First-principles data

| formula | symmetry | system | method | remark | result |
|---|---|---|---|---|---|
| (100)-oriented ZrSbSe surface | No. 71 | 9.4 Å slab | DFT-PBEsol | - | E_surf 1.16 J/m^2 |
| Sc₃As₂S | - | (101̄0)-oriented film, thickness ≈ 10 Å, indexed as {211} in the underlying cubic cell, Bi substituted for the outermost Sc | DFT-PBEsol | - | mean nearest-neighbour distance 2.585 angstrom; thickness between the outermost atoms 10.07 angstrom; nearest-neighbour distance from a substitution site to the rest of the slab 2.676 angstrom |
| (110)-oriented ZrTi₂Nb₂N₅ surface | No. 107 | 8.7 Å slab | HSEsol | - | electron work function 2.53 eV |
| Cs₂AgCuBr₅Cl | No. 107 | - | DFT (r2SCAN) | - | ΔH_mix relative to Cs₂AgCuBr₆ (I4/mmm) and Cs₂AgCuCl₆ (I4/mmm) 2.582 meV per atom |
| Pt₂Sn | No. 139 | - | DFT (r2SCAN) | - | electronic DOS in a window of about ±0.4 eV centered on the Fermi energy 0.338 states/eV per atom |
| K2OsO2Cl4 | I4/mmm | (101) surface, 10.8 Å film | SevenNet-l3i5 (machine-learned potential) | - | E_surf 0.03 J/m^2 |
| TaSnSSe₃ | No. 6 | 2D form, number of layers: 1 | DFT (LDA) | doubtful | electron work function 5.46 eV |
| Sn6SiO8 | I-4m2 | Fe substituting for Sn, 1 in 12 | ωB97X | - | calculated largest spacing between adjacent energy levels near the Fermi level 6.652 eV; calculated E_gap (HOMO-LUMO) 6.652 eV; total spin magnetic moment of the cell 4 Bohr magnetons; largest local magnetic moment (spin contribution) 3.599 Bohr magnetons |
| (112̄0)-oriented Sc₂Au₄ZnGa surface | No. 166 | 6.9 Å slab | DFT-PBEsol | - | electron work function 4.16 eV |
| LaAlNb2O8 | P2 | - | hybrid DFT (HSE06) | doubtful | harmonic mean of the directional hole effective masses 2.667 m_0 |
| LaCN2F | P21/m | (110) surface, 9.4 Å film | DFT-PBEsol | - | ionization energy 5.34 eV |
| V₅W₂Cr | No. 139 | - | DFT-PBEsol | - | frequency of the lowest Γ-point optical mode (negative values denote imaginary frequencies) 140.3 1/cm |
| (112̄0)-oriented ordered Mg₀.₄Zn₀.₆S₀.₂Te₀.₈ surface | No. 160 | 6.4 Å slab | DFT (LDA) | - | E_surf 0.52 J/m^2 |
| (001)-oriented CoCrP₂ surface | No. 11 | 17.3 Å slab | N12 | - | electron work function 5.03 eV |
| (010)-oriented Ca₂CuGe₂ surface | No. 12 | 6.5 Å slab | DFT-PBEsol | - | E_surf 1.18 J/m^2 |
| Y₂IrPt₃Al₄ | No. 115 | indium incorporated on the aluminum sublattice (site 1 of 3), 1 in every 16 substituted | r2SCAN+SOC | - | electronic DOS in a window of about ±0.4 eV centered on the Fermi energy 0.487 states/eV per atom |
| Cu₂CrSe₄ | - | aluminum incorporated on the copper sublattice in a sheet, 1 in every 8 substituted | DFT (r2SCAN) | - | thickness between the outermost atoms 2.807 angstrom; average bond length at the dopant site (4 nearest neighbors) 2.381 angstrom; areal strain based on area per atom 2.661 % |
| Pt6CuAgZn | Fmm2 | - | r2SCAN+SOC | doubtful: it includes the strain energy of another functional's geometry | ΔH_mix relative to Pt₆Cu₂Zn (Fmmm) and Pt₆Ag₂Zn (Fmmm) 16.34 meV per atom |
| ScRh₆P₄ | No. 174 | silver incorporated on the rhodium sublattice (11-fold site), 1 in every 18 substituted | r2SCAN+SOC | - | electronic DOS in a window of about ±0.4 eV centered on the Fermi energy 0.415 states/eV per atom |
| (101̄0)-oriented Zr₃Ti₃SiAs₂ surface | No. 189 | 17.9 Å slab | hybrid DFT (HSE06) | - | electron work function 3.64 eV |
| (110)-oriented Mg₂Y₃In surface | No. 123 | 10.6 Å slab | r2SCAN+D3(BJ)-ATM | - | calculated electronic band gap 0.00 eV |
| (100)-oriented CuSn₄ surface | No. 125 | 9.4 Å slab | DFT (r2SCAN) | - | electron work function 4.40 eV |
| Na4OI2 | I4/mmm | (100) surface, 11.6 Å film | DFT-PBEsol | - | E_surf 0.28 J/m^2 |
| MnCoPd₃Ni₃ | No. 99 | titanium incorporated on the manganese sublattice, 1 in every 4 substituted | DFT-PBEsol | - | length of lattice vector a 3.702 angstrom; cell length c 7.250 angstrom; average bond length at the dopant site (12 nearest neighbors) 2.581 angstrom; ΔV/V (per-atom volumes) 0.214 % |